DFT results

With PBEsol+D3, we obtain for monoclinic BaB2S4 [No. 9] (biaxial ε∥ = -1.2%, (100) plane) (remark: doubtful: the k-points may have missed a band edge, or a crossing of bands) an effective mass of electrons of 1.44 m0.
Calculations on beta-silicon nitride with PBE yield an effective mass of electrons of 0.50 m0. In the lab, Si3N4 (amorphous) shows an electron mass of 0.5 m_e (film, approximate value).
With PBEsol, we obtain for rhombohedral Cs4InNbBr12 [No. 166] (uniaxially strained by +0.8% along [11-20]) (remark: doubtful) an effective mass of electrons of 2.46 m0.
With PBE, we obtain for orthorhombic Pb2TiSnO6 [No. 25] an effective mass of electrons of 0.60 m0.
With PBEsol, we obtain for monoclinic tantalum(V) oxide (Ta2O5) [No. 8] (uniaxially strained by +3% along [001]) an effective mass of electrons of 2.34 m0.
Calculations on cubic ordered BeTe0.25Se0.75 [No. 215] with r2SCAN yield an effective mass of electrons of 0.32 m0.
Calculations on rhombohedral AlBN2 [No. 160] (biaxial ε∥ = +2%, (0001) plane) with TPSS yield an effective mass of electrons of 0.41 m0.
Calculations on monoclinic ordered CdSe0.5Te0.5 [No. 8] with r2SCAN yield an effective mass of electrons of 0.09 m0.
Calculations on orthorhombic Ca4PSbO [No. 63] (Amm2 configuration, 78% heteroatomic pairs) with PBEsol yield an effective mass of electrons of 0.24 m0.
With optB88-vdW, we obtain for double perovskite Cs2CuBiCl6 (8 GPa) an effective mass of electrons of 0.38 m0.
With GFN1-xTB (tight binding), we obtain for 8H-silicon carbide ((10-10) plane strained biaxially by +1.6%, remaining dimensions unchanged) an effective mass of electrons of 0.53 m0. When unstrained SiC (phase not stated) is measured, the electron mass is 0.6 m_e (mean value).
With PBE, we obtain for HfZrO4 [I41/a] (-0.8% uniaxial strain along [001]) an effective mass of electrons of 0.85 m0.